crystal	space group	system	theory	remark	result
WSi7GeC7	Cm	two solute atoms near each other	r2SCAN+SOC	-	density of states within about 0.4 eV of the Fermi level 0.169 states/eV per atom
Ga2NiPtSr	P4/nmm	neutral Ni-on-Ga antisite defect (Ni_Ga) (4-fold site), 30-atom host supercell	GGA-PBEsol	-	density of states within about 0.4 eV of the Fermi level 0.551 states/eV per atom
Al2Cu9Sc	C2/m	-	mBEEF	-	density of states within about 0.4 eV of the Fermi level 0.445 states/eV per atom
InCu	P6_3/mmc	neutral Cu-on-In antisite defect (Cu_In), 24-atom host supercell	optB88-vdW	-	density of states within about 0.4 eV of the Fermi level 0.348 states/eV per atom
Ti4Hf3C3N4	I4mm	O substituting for N (site 2 of 4), 12.5% O	HSE	-	density of states within about 0.4 eV of the Fermi level 0.249 states/eV per atom
Al3Zn9Mo2	P-3m1	neutral Zn-on-Mo antisite defect (Zn_Mo), 42-atom host supercell	HSE	doubtful: the average over energy may be far from the value at the Fermi level itself, and can even change the other way	density of states within about 0.4 eV of the Fermi level 0.194 states/eV per atom
IrCoY7Te2	Cm	-	LDA	-	density of states within about 0.4 eV of the Fermi level 0.892 states/eV per atom
L12 Co3Ta	Pm-3m	Ru-for-Ta substitution (Ru_Ta), 1/8 substitution	HSE12s	-	density of states within about 0.4 eV of the Fermi level 0.422 states/eV per atom
PuSb2	Cmce	(110) facet, 4.3 Å thick	optPBE-vdW	-	density of states within about 0.4 eV of the Fermi level 2.147 states/eV per atom; spin polarisation near the Fermi level 90.43 %; largest spin moment on one atom 5.115 μB
MnNiP	P-62m	-	r2SCAN+rVV10	-	density of states within about 0.4 eV of the Fermi level 0.564 states/eV per atom; spin polarisation near the Fermi level -22.79 %; largest spin moment on one atom 2.956 μB
Zn9Zr2Y	C2/m	Nb-for-Zr substitution (Nb_Zr), 1/6 substitution	GGA-PBEsol	-	density of states within about 0.4 eV of the Fermi level 0.652 states/eV per atom
Sn3AuBa	I4mm	Pd-for-Au substitution (Pd_Au), 1/5 substitution	r2SCAN+SOC	-	density of states within about 0.4 eV of the Fermi level 0.289 states/eV per atom